{"formula": "La₃As₂S", "sg": "Immm", "xc": "HISS", "remark": "without LO-TO splitting", "highest phonon wavenumber at q = 0 (without LO–TO splitting) [cm-1]": 223}
{"formula": "Ca₂N₂F", "sg": "C2/c", "xc": "r2SCAN", "remark": "without LO-TO splitting", "highest phonon wavenumber at q = 0 (without LO–TO splitting) [cm-1]": 1249}
{"formula": "ZrTi₂S₄Se₂", "sg": "P3m1", "case": "-0.5% equibiaxial strain in (0001)", "xc": "r²SCAN+D3(BJ)", "remark": "without LO-TO splitting", "highest phonon wavenumber at q = 0 (without LO–TO splitting) [cm-1]": 368}
{"formula": "GeSi₅", "sg": "I4̄m2", "xc": "r2SCAN", "remark": "without LO-TO splitting", "highest phonon wavenumber at q = 0 (without LO–TO splitting) [cm-1]": 505}
{"formula": "lanthanum yttrium scandium sulfide La₃YSc₄S₁₂", "sg": "Pm", "xc": "PBEsol", "remark": "without LO-TO splitting", "highest phonon wavenumber at q = 0 (without LO–TO splitting) [cm-1]": 358}
{"formula": "intermetallic HfPtAu₂", "sg": "P4/mmm", "xc": "BEEF-vdW", "remark": "without LO-TO splitting", "highest phonon wavenumber at q = 0 (without LO–TO splitting) [cm-1]": 131}
{"formula": "Mg₂STe", "sg": "P3m1", "case": "2 GPa", "xc": "PBEsol", "remark": "without LO-TO splitting", "highest phonon wavenumber at q = 0 (without LO–TO splitting) [cm-1]": 364}
{"formula": "Li3Sb", "sg": "Fm-3m", "case": "+1.2% shear strain between [110] and [001]", "xc": "optPBE-vdW", "remark": "without LO-TO splitting", "highest phonon wavenumber at q = 0 (without LO–TO splitting) [cm-1]": 337}